According to r2SCAN meta-GGA, CaCoSi3 (space group No. 65) has a calcium 3d density of states at the Fermi energy per eV per calcium atom of 0.30, a cobalt 3d density of states at the Fermi energy per eV per cobalt atom of 1.10 and a silicon 3p density of states at the Fermi energy per eV per silicon atom of 0.29.